Compound  Symmetry  Case  Theory  Remark  Result
gas-phase dissociative ionization e⁻ + SiH3(OPh) → SiH2(OPh) + H⁺ + 2 e⁻  -  -  CCSD(T)//ωB97X-D3(BJ)  not checked against measurements  thermochemical onset at 0 K 17.55 eV
a free-standing (001) film of 6 cation layers cut from tetragonal (P42/nmc) HfO2  -  indexed on a 3.6 × 3.6 × 5.2 Å cell, bare  one-shot HSE06 on r²SCAN+rVV10 orbitals and geometries  not checked against measurements; the k-mesh can miss a band edge  IP (average of both sides) 8.46 eV; electron affinity E_vac − E_C (avg. of both sides) 2.96 eV; calculated bandgap (counting any surface states) 5.50 eV
Si2N2O  Cmc21  Ti on Si's site, charge -2, spin 1, about C1 symmetry, nucleus: Si with 3 N at 1.64 to 1.76 Å and 1 O at 1.65 Å, 2.98 Å from the atom with the most spin, mean of 2 alike  r²SCAN on HSE06 geometries  this charge is never the stable one; the ground state is unsure; the isotropic part lacks core polarization  Si-29 contact hyperfine constant -12.9 MHz; b(²⁹Si) (A∥ = a + 2b) 0.60 MHz
fluorinated β-Ga2O3(010) with 11.6 F/nm²  -  ligand transfer F* + GaCl3 → Cl* + GaFCl2, which hands Cl to a top Ga atom (originally bonded to 3 F and 2 O), surface area of 1.37 nm² per cell  ωB97M-V//r²SCAN+rVV10  r2SCAN+rVV10 missed its lab check on barriers; a higher saddle may lie on the way; a lower path may exist; the surface is metastable, as it has a lower form  activation energy from the adsorbed state 0.71 eV; relative energy of the transition state, with the separated reactants as zero -1.20 eV; energy barrier of the back reaction from the adsorbed products 0.29 eV
gas-phase dissociative ionization e⁻ + RhCp(C2H4) → RhCp + C2H4⁺ + 2 e⁻  -  -  B2GP-PLYP-D3(BJ)//ωB97X-D3(BJ)  not checked against measurements  thermochemical onset at 0 K 12.41 eV
InGaZnO4  P2/m  Au on Ga's site, Ga and Zn ordered in rows, charge +1, spin 1/2, about Cs symmetry, nucleus: O with 2 Zn at 2.00 Å, 1 Ga at 2.10 Å and 1 Au at 2.24 Å, with the most spin  r²SCAN on HSE06 geometries  in a test radical the isotropic part was over 25% off the all-electron value  Fermi contact hyperfine coupling a_iso of ¹⁷O -84.7 MHz; uniaxial hyperfine constant b of the oxygen-17 nucleus (A∥ = a + 2b) -74.8 MHz
chain-C6 adsorbed on Si-terminated TaSi2(10-12)  -  chain-C6: a chain of bare carbon atoms  r²SCAN+rVV10//rev-vdW-DF2  the same calculation in rev-vdW-DF2 missed its lab check  formation energy relative to CH4(g) and H2(g) 10.03 eV
reaction Al(CH3)3* → Al(CH3)2* + CH3* on Al/Ni-terminated NiAl(110) precovered with 2.4 acac per nm²  -  1.64 nm² cell, acac: acetylacetonate  harmonic transition-state theory on rev-vdW-DF2  this method missed its lab check on clean surfaces' barriers; may be too fast, as any rise to the separated fragments isn't counted  log10 of the forward rate coefficient in s⁻¹ at 200 °C 10.8; log10 of the forward rate coefficient in s⁻¹ at 300 °C 11.2; log10 of the forward rate coefficient in s⁻¹ at 400 °C 11.5; log10 of the reactive sticking coefficient at 300 °C, neglecting site blocking by the layer -3.6
amorphous ternary oxide containing indium and gallium in a mole ratio of 3 to 1  -  O atom (bonded to 4 In; 3.26 Å from the defect) at interstitial H (charge +1; as a hydroxyl; nearest metals In at 2.6 Å, In at 2.6 Å, Ga at 2.8 Å, In at 2.8 Å and In at 3.2 Å)  r²SCAN  such values missed their lab check; a learned potential made the glass; includes a lasting rearrangement of the glass  nuclear quadrupole coupling constant C_Q of ¹⁷O 2.01 MHz; η_Q 0.37
a Si dangling bond (backed by three O) near the interface of SiO2 on Si(001) (model 2)  -  2.6 Å into the amorphous SiO2 from interface 1, total charge 0, reaction: Si• + H2 → Si-H + H  r²SCAN  one path at one site in one model; the reactants have a lower arrangement; the products have a lower arrangement; the same calculation in HSE06 missed its lab check  ΔE = E_final − E_initial 0.18 eV
2H-WS2:Nb (P63/mmc, 12.5% W-site substitution, [Nb] = 2.3×10²¹ cm⁻³)  -  periodically doped bulk layered solid, neutral dopants, cell held at the pristine r2SCAN+rVV10 size and shape, no spin-orbit interaction  HSE06 on r²SCAN+rVV10 geometries  not checked against measurements  doping-induced energy shift of the bottom level of the split CB edge manifold 0.096 eV; spectral weight (split conduction band edge, lowest level) 75 %; doping-induced energy shift of the second level from the bottom of the split CB edge manifold 0.157 eV; Bloch spectral weight of the next-to-lowest level of the split CB edge 20 %
am-SiO2 with a surface OH concentration of 4.1 per nm²  -  O atom (in C3H9O3Si; bonded to C and Si; one of 2 alike) of the adsorbed product of the step O-H* + SiPh(OMe)3 → O-Si(OMe)3* + C6H6, areal coverage of 0.69 per square nanometer  r²SCAN ΔSCF on r²SCAN+rVV10 geometries  not checked against measurements; one small patch, and a learned potential made the glass; the surface is metastable, as it has a lower form; the product may have lower forms  core-level O 1s binding-energy shift (relative to O bonded to C and Si in gaseous SiPh(OMe)3) 0.36 eV; initial-state part of the O 1s shift (relative to O bonded to C and Si in gaseous SiPh(OMe)3) 0.77 eV; final-state (screening) part of the O 1s shift (relative to O bonded to C and Si in gaseous SiPh(OMe)3) -0.41 eV
wurtzite GaN  P63mc  As on N's site, charge +1, spin 1/2, about C1 symmetry, nucleus: Ga with 3 N at 1.91 to 1.93 Å and 1 As at 2.31 Å, 2.31 Å from the atom with the most spin  HSE  -  C_Q(⁶⁹Ga) 28.8 MHz; quadrupolar asymmetry parameter η_Q 0.39; spin density integrated over the atom's Voronoi cell 0.030 electrons; PAW-sphere s spin population of the atom -0.003 electrons; p-orbital spin population in the atom's PAW sphere 0.015 electrons; d-orbital spin population in the atom's PAW sphere 0.011 electrons
HfO2, tetragonal, S.G. P42/nmc, 6.25% of cation sites occupied by Sn  -  zero stress, one Hf30Sn2O64 special quasirandom structure (SQS)  HSE  not checked against measurements; the tetragonal cell is distorted, and is tetragonal only on average  mean optical dielectric constant 4.39
single Sn atom inserted into an organosilicate glass network (SiCOH) with a 2:3 ratio of methyl groups to Si atoms  -  E_F at midgap  DD-PBE0 on r²SCAN geometries  not checked against measurements; the glass is a bond-switching model; a higher charge may be more stable; no lower charge was tried  thermodynamically stable charge state 1 e
non-crystalline In–Ga–Zn oxide with [In]:[Ga]:[Zn] = 2:1:2  -  O atom (bonded to 2 In and 2 Zn at 2.02 to 2.14 Å), sample 3, generated by quenching, no defect introduced  LAK on r²SCAN geometries  such values missed their lab check; a learned potential made the glass  nuclear quadrupole coupling constant C_Q of ¹⁷O -1.41 MHz